Simulation summary

copper chromium oxide (CuCrO₂) (C2/m, monoclinic) by r²SCAN+U -> absolute value of the nuclear quadrupole coupling constant of chromium 5.36 MHz, max. NQR freq. (Cr) 2.72 MHz, principal component of the electric field gradient at the oxygen site 2.71 ×10²¹ V/m², η of the EFG at O 0.07, absolute value of the nuclear quadrupole coupling constant of oxygen 1.67 MHz, max. NQR freq. (O) 0.502 MHz
lanthanum tantalum iridium silicide (La₂TaIr₄Si₃) (P-4m2, tetragonal) by r²SCAN -> absolute value of the nuclear quadrupole coupling constant of tantalum 952 MHz, max. NQR freq. (Ta) 204 MHz
Sr₂AlHO₃ (I4mm, tetragonal) by r²SCAN -> absolute value of the nuclear quadrupole coupling constant of hydrogen 0.0046 MHz, max. NQR freq. (H) 0.0034 MHz
potassium bismuth tin telluride (K₃Bi₃SnTe₈) (R-3m, rhombohedral) by r²SCAN+rVV10 -> absolute value of the nuclear quadrupole coupling constant of bismuth 34.7 MHz, max. NQR freq. (Bi) 5.31 MHz, principal component of the electric field gradient at the tin site 0.25 ×10²¹ V/m², η of the EFG at Sn 0.00
Rb₂LiAlBi₂ intermetallic (Ibam, orthorhombic) by r²SCAN+rVV10 -> absolute value of the nuclear quadrupole coupling constant of lithium 0.068 MHz, max. NQR freq. (Li) 0.036 MHz, principal component of the electric field gradient at the aluminum site 0.43 ×10²¹ V/m², η of the EFG at Al 0.12, absolute value of the nuclear quadrupole coupling constant of aluminum 1.53 MHz, max. NQR freq. (Al) 0.458 MHz
scandium gallium germanide (Sc₂GaGe₂) (Immm, orthorhombic) by r²SCAN -> absolute value of the nuclear quadrupole coupling constant of gallium 27.1 MHz, max. NQR freq. (Ga) 15.6 MHz, principal component of the electric field gradient at the germanium site -10.7 ×10²¹ V/m², η of the EFG at Ge 0.89, absolute value of the nuclear quadrupole coupling constant of germanium 50.9 MHz, max. NQR freq. (Ge) 7.91 MHz
lithium bismuth selenide (LiBiSe₂) (R-3m, rhombohedral) by r²SCAN -> absolute value of the nuclear quadrupole coupling constant of bismuth 33.7 MHz, max. NQR freq. (Bi) 5.61 MHz, principal component of the electric field gradient at the selenium site 1.98 ×10²¹ V/m², η of the EFG at Se 0.00
calcium cobalt hydride (Ca₂CoH₅) (I4mm, tetragonal) by r²SCAN -> absolute value of the nuclear quadrupole coupling constant of cobalt 94.2 MHz, max. NQR freq. (Co) 20.2 MHz
MgCu₂Zn₃ intermetallic (Cmcm, orthorhombic) by r²SCAN -> absolute value of the nuclear quadrupole coupling constant of copper 17.7 MHz, max. NQR freq. (Cu) 8.92 MHz
Mg₂Au₄Zn intermetallic (C2/m, monoclinic) by r²SCAN -> absolute value of the nuclear quadrupole coupling constant of zinc 5.39 MHz, max. NQR freq. (Zn) 1.44 MHz
BaCu3Te3 (P63/m) by r²SCAN+rVV10 -> absolute value of the nuclear quadrupole coupling constant of copper 3.19 MHz, max. NQR freq. (Cu) 1.79 MHz, principal component of the electric field gradient at the tellurium site 13.6 ×10²¹ V/m², η of the EFG at Te 0.71
La5InS4 (I4/m) by r²SCAN+rVV10 -> absolute value of the nuclear quadrupole coupling constant of sulfur 1.13 MHz, max. NQR freq. (S) 0.568 MHz
Sr₅As₂OS (P4/mmm, tetragonal) by r²SCAN+rVV10 -> absolute value of the nuclear quadrupole coupling constant of oxygen 3.01 MHz, max. NQR freq. (O) 0.903 MHz, principal component of the electric field gradient at the sulfur site -5.36 ×10²¹ V/m², η of the EFG at S 0.00, absolute value of the nuclear quadrupole coupling constant of sulfur 8.99 MHz, max. NQR freq. (S) 4.50 MHz
Ba₆MgPd intermetallic (Amm2, orthorhombic) by r²SCAN -> absolute value of the nuclear quadrupole coupling constant of palladium 135 MHz, max. NQR freq. (Pd) 40.3 MHz
CaBi intermetallic (P4/mmm, tetragonal) by r²SCAN+rVV10 -> absolute value of the nuclear quadrupole coupling constant of bismuth 554 MHz, max. NQR freq. (Bi) 92.3 MHz
calcium lanthanum palladium silicide (CaLaPdSi₂) (C2/m, monoclinic) by r²SCAN -> absolute value of the nuclear quadrupole coupling constant of lanthanum 34.7 MHz, max. NQR freq. (La) 7.29 MHz, principal component of the electric field gradient at the palladium site 16.6 ×10²¹ V/m², η of the EFG at Pd 0.16, absolute value of the nuclear quadrupole coupling constant of palladium 264 MHz, max. NQR freq. (Pd) 78.9 MHz
Li₂CaSiSe₄ (I-42m, tetragonal) by r²SCAN -> absolute value of the nuclear quadrupole coupling constant of calcium 0.901 MHz, max. NQR freq. (Ca) 0.193 MHz, principal component of the electric field gradient at the silicon site 0.33 ×10²¹ V/m², η of the EFG at Si 0.00, principal component of the electric field gradient at the selenium site 26.0 ×10²¹ V/m², η of the EFG at Se 0.30
Sc₂Au₄ZnSn intermetallic (R-3m, rhombohedral) by r²SCAN -> absolute value of the nuclear quadrupole coupling constant of zinc 4.02 MHz, max. NQR freq. (Zn) 1.21 MHz, principal component of the electric field gradient at the tin site 2.44 ×10²¹ V/m², η of the EFG at Sn 0.00
RbNbOBr₄ (C2, monoclinic) by r²SCAN+rVV10 -> absolute value of the nuclear quadrupole coupling constant of niobium 99.9 MHz, max. NQR freq. (Nb) 16.6 MHz, principal component of the electric field gradient at the oxygen site -1.84 ×10²¹ V/m², η of the EFG at O 0.32, absolute value of the nuclear quadrupole coupling constant of oxygen 1.14 MHz, max. NQR freq. (O) 0.335 MHz
magnesium nickel silicide (MgNiSi₃) (Cmmm, orthorhombic) by r²SCAN -> absolute value of the nuclear quadrupole coupling constant of nickel 10.2 MHz, max. NQR freq. (Ni) 5.10 MHz
scandium iron germanide (Sc₂Fe₆Ge₃) (P-62m, hexagonal) by r²SCAN -> absolute value of the nuclear quadrupole coupling constant of germanium 25.7 MHz, max. NQR freq. (Ge) 4.25 MHz
C₂₆H₃₆N₂O₂ (P-1, triclinic) by r²SCAN+rVV10 -> absolute value of the nuclear quadrupole coupling constant of nitrogen 5.18 MHz, max. NQR freq. (N) 3.94 MHz
BaSrAg (Pbca) by r²SCAN -> absolute value of the nuclear quadrupole coupling constant of strontium 16.4 MHz, max. NQR freq. (Sr) 2.68 MHz, principal component of the electric field gradient at the silver site -2.05 ×10²¹ V/m², η of the EFG at Ag 0.94
UAsS (P4/nmm, tetragonal) by r²SCAN -> absolute value of the nuclear quadrupole coupling constant of sulfur 2.75 MHz, max. NQR freq. (S) 1.37 MHz
NdCoGa intermetallic (Pnma, orthorhombic) by r²SCAN -> absolute value of the nuclear quadrupole coupling constant of gallium 17.5 MHz, max. NQR freq. (Ga) 9.86 MHz
BaMnF4 (Cmc21) by r²SCAN+U -> absolute value of the nuclear quadrupole coupling constant of manganese 10.2 MHz, max. NQR freq. (Mn) 3.01 MHz
silver chromium titanium sulfide (AgCrTiS₄) (P2/m, monoclinic) by r²SCAN -> absolute value of the nuclear quadrupole coupling constant of titanium 6.87 MHz, max. NQR freq. (Ti) 1.34 MHz
C₁₃H₁₇NO₂S (P-1, triclinic) by r²SCAN+rVV10 -> absolute value of the nuclear quadrupole coupling constant of sulfur 32.6 MHz, max. NQR freq. (S) 18.8 MHz
vanadium aluminum germanide (VAlGe) (Fdd2, orthorhombic) by r²SCAN -> absolute value of the nuclear quadrupole coupling constant of aluminum 8.03 MHz, max. NQR freq. (Al) 2.40 MHz, principal component of the electric field gradient at the germanium site -7.71 ×10²¹ V/m², η of the EFG at Ge 0.03, absolute value of the nuclear quadrupole coupling constant of germanium 36.5 MHz, max. NQR freq. (Ge) 6.09 MHz
potassium manganese indium bromide (KMnInBr₄) (P2₁/m, monoclinic) by r²SCAN+U+rVV10 -> absolute value of the nuclear quadrupole coupling constant of manganese 12.1 MHz, max. NQR freq. (Mn) 3.51 MHz, principal component of the electric field gradient at the indium site -1.70 ×10²¹ V/m², η of the EFG at In 0.88, absolute value of the nuclear quadrupole coupling constant of indium 31.7 MHz, max. NQR freq. (In) 4.94 MHz
HfTiAs (I4/mmm) by r²SCAN -> absolute value of the nuclear quadrupole coupling constant of titanium 19.9 MHz, max. NQR freq. (Ti) 4.27 MHz, principal component of the electric field gradient at the arsenic site 1.75 ×10²¹ V/m², η of the EFG at As 0.00, absolute value of the nuclear quadrupole coupling constant of arsenic 13.1 MHz, max. NQR freq. (As) 6.57 MHz
C₈H₆BrCl₃O (P-1, triclinic) by r²SCAN+rVV10 -> absolute value of the nuclear quadrupole coupling constant of bromine 545 MHz, max. NQR freq. (Br) 272 MHz